Compound & Space group & Functional & Remark & E$_{mix}$ (ref. HfZnIn$_{2}$ and LaZnIn$_{2}$, both P4/mmm) [meV per atom] \\
\hline
Hf2 In6 La1 Zn3 & C2/m & r2SCAN meta-GGA & doubtful & 13.43 \\